Calculations on C2 Si3 (R3m, no. 160) (lattice fixed to that of Ge3C2) with rev-vdW-DF2 yield an average nearest-neighbour interatomic distance of 1.954 Å and an average first-shell bond length around the Si site of 2.007 Å.
With rev-vdW-DF2, we obtain for Br2 Fe1 (P-3m1, no. 164) (lattice fixed to that of FeCl2) an average nearest-neighbour interatomic distance of 2.528 Å and a mean distance d_avg of the 3 nearest atoms from the Br site of 2.528 Å.
With DFT (r2SCAN), we obtain for Bi1 Cs1 F4 (R-3m, no. 166) (sheared by +1.5% between the [0001] and [1-100] axes) an average nearest-neighbour interatomic distance of 2.427 Å, a smallest first-neighbour distance of cesium of 2.928 Å and a longest Cs–neighbour distance in the first coordination sphere of 2.956 Å.
With PBE+D3(BJ), we obtain for As1 Br4 N2 P1 (Cm, no. 8) (lattice fixed to that of AsPN2Cl4) an average nearest-neighbour interatomic distance of 1.950 Å and an average first-shell bond length around the Br site of 2.256 Å.